Computed values

With r2SCAN's bands fitted to HSE06's (with spin-orbit coupling), we obtain for lithium magnesium germanate (Pmn21, #31) a HSE06+SOC band gap of the bands used of 5.84 eV.
Calculations on LaTlF4 (Pnma, #62) (temperature: 900, bands: hse06, carriers: electrons, doping: 19) with r2SCAN's bands fitted to HSE06's (with spin-orbit coupling) yield a HSE06+SOC band gap of the bands used of 4.73 eV.
Calculations on Zn2Hg2Te3S (C2, #5) with r2SCAN's bands fitted to HSE06's (with spin-orbit coupling) yield a HSE06+SOC band gap of the bands used of 0.84 eV.
Calculations on Ga2Cd5Se8 (I-4m2, #119) with r2SCAN's bands fitted to HSE06's (with spin-orbit coupling) yield a HSE06+SOC band gap of the bands used of 1.67 eV.
With r2SCAN's bands fitted to HSE06's (with spin-orbit coupling), we obtain for half-Heusler SnCoNb a HSE06+SOC band gap of the bands used of 1.41 eV.
With r2SCAN's bands fitted to HSE06's (with spin-orbit coupling), we obtain for Bi4Te3Se3 (R3m, #160) (temperature: 600, bands: hse06, carriers: holes, doping: 19) a HSE06+SOC band gap of the bands used of 0.17 eV.
With r2SCAN's bands fitted to HSE06's (with spin-orbit coupling), we obtain for chalcopyrite BeSiSb2 a HSE06+SOC band gap of the bands used of 0.63 eV.
With r2SCAN's bands fitted to HSE06's (with spin-orbit coupling), we obtain for Mg2GeO4 (Fd-3m) a HSE06+SOC band gap of the bands used of 5.21 eV.